Computed values

an α-In2Se3-type monolayer of In2Se2Te (Se-In-Se-In-Te from the bottom), the polar form is the one with its fourfold metal below, uniform polarization reversal at fixed lattice | LDA (remark: not checked against measurements; rough, as the gap is nearly or fully closed; the gap closes away from the polar form, so it's sensitive to the k-mesh) | switching barrier (from the polar form): 66.73 meV per 5-atom cell | switching barrier (back from the reversed form): 63.29 meV per 5-atom cell